First-principles data

compound; method; work of separation [J/m2]; shortest nearest-neighbour distance across the interface [Å]; interfacial dipole energy [eV]
rhombohedral GeTe(11-20)/orthorhombic Zn2SnO4(010) [spinel (110)] junction; r2SCAN+rVV10; 1.39; 1.92; 0.56